First-principles data

Q: What does DFT-r2SCAN give for a (0001)-oriented Ti$_5$Re$_3$Ru surface (space group #156)?
A: The adsorption energy of the undissociated CH$_4$ molecule with the r²SCAN meta-GGA is -0.24 eV.

Task: estimate the DFT-r2SCAN result for a (112)-oriented LaWN$_2$ surface (space group #62).
Answer: adsorption energy of the undissociated CH$_4$ molecule with the r²SCAN meta-GGA -0.20 eV

Task: estimate the DFT-r2SCAN result for a (010)-oriented Zn$_{12}$ScZrTi$_4$O$_7$N$_{11}$ surface (space group #7).
Answer: adsorption energy of the undissociated CH$_4$ molecule with the r²SCAN meta-GGA -0.46 eV

Task: estimate the DFT-r2SCAN result for a (0001)-oriented Y$_5$Sn$_3$ surface (space group #193).
Answer: adsorption energy of the undissociated CH$_4$ molecule with the r²SCAN meta-GGA -0.32 eV

Task: estimate the DFT-r2SCAN result for the (0001) surface of La5Si3O13 (space group P63/m).
Answer: adsorption energy of the undissociated CH$_4$ molecule with the r²SCAN meta-GGA -0.20 eV

Task: estimate the DFT-r2SCAN result for a (001)-oriented SrMnGe surface (space group #129).
Answer: adsorption energy of the undissociated CH$_4$ molecule with the r²SCAN meta-GGA -0.10 eV

Q: What does DFT-r2SCAN give for a (101)-oriented YNiGe surface (space group #62)?
A: The adsorption energy of the undissociated CH$_4$ molecule with the r²SCAN meta-GGA is -0.23 eV.

Task: estimate the DFT-r2SCAN result for a (110)-oriented Pd$_5$Te surface (space group #12).
Answer: adsorption energy of the undissociated CH$_4$ molecule with the r²SCAN meta-GGA -0.14 eV

Task: estimate the DFT-r2SCAN result for a (010)-oriented Zr$_2$Nb$_3$AlGeSi$_2$ surface (space group #62).
Answer: adsorption energy of the undissociated CH$_4$ molecule with the r²SCAN meta-GGA -0.10 eV

Q: What does DFT-r2SCAN give for a (01-12)-oriented Sr$_7$Sb$_2$O$_{12}$ surface (space group #155)?
A: The adsorption energy of the undissociated CH$_4$ molecule with the r²SCAN meta-GGA is -0.27 eV.

Task: estimate the DFT-r2SCAN result for a (011)-oriented Ca$_2$RuNbO$_6$ surface (space group #14).
Answer: adsorption energy of the undissociated CH$_4$ molecule with the r²SCAN meta-GGA -0.23 eV

Q: What does DFT-r2SCAN give for a (010)-oriented LaRu surface (space group #63)?
A: The adsorption energy of the undissociated CH$_4$ molecule with the r²SCAN meta-GGA is -0.11 eV.

Q: What does DFT-r2SCAN give for a (10-10)-oriented ZnGa$_6$ON$_6$ surface (space group #173)?
A: The adsorption energy of the undissociated CH$_4$ molecule with the r²SCAN meta-GGA is -0.19 eV.

Q: What does DFT-r2SCAN give for a (103)-oriented ThRh$_2$Ge$_2$ surface (space group #139)?
A: The adsorption energy of the undissociated CH$_4$ molecule with the r²SCAN meta-GGA is -0.19 eV.

Task: estimate the DFT-r2SCAN result for a (112)-oriented Li$_3$Ir$_3$In$_2$ surface (space group #115).
Answer: adsorption energy of the undissociated CH$_4$ molecule with the r²SCAN meta-GGA -0.12 eV

Q: What does DFT-r2SCAN give for a (0001)-oriented Sr$_2$Ca$_3$V$_3$O$_{13}$ surface (space group #176)?
A: The adsorption energy of the undissociated CH$_4$ molecule with the r²SCAN meta-GGA is -0.18 eV.